Within RPBE, Cu self-diffusion along the Σ19 (331)[1-10] symmetric tilt grain boundary in fcc Cu (remark: the same calculation in r2SCAN missed its lab check) is found to have a migration activation energy of Cu monovacancies along [11̄0] of 0.21 eV, a migration activation energy of Cu monovacancies along [116̄] of 0.27 eV, a copper self-interstitial migration barrier, [11̄0] direction of 0.30 eV and a copper self-interstitial migration barrier, [116̄] direction of 0.43 eV.
Cu self-diffusion along the coincidence interface of Cu(111) with C-terminated 3C-SiC(-1-1-1) (matched at 13:9 surface cells, rotated by 13.9°, SiC strained by -1.4% and -1.4%) was studied in PBEsol (remark: the same calculation in r2SCAN missed its lab check; an idealized interface), where its migration activation energy of Cu monovacancies along [1̄01] equals 0.59 eV and its migration activation energy of Cu monovacancies along [12̄1] equals 0.59 eV.